Simulation summary

r2SCAN50 predicts that RaSrBiSbO₆ in F-43m, No. 216 has a V/N of 15.2 A^3/atom. PET-OMat-S (machine-learned potential) gives Zr6NO in R-3 a bulk modulus K of 127 GPa.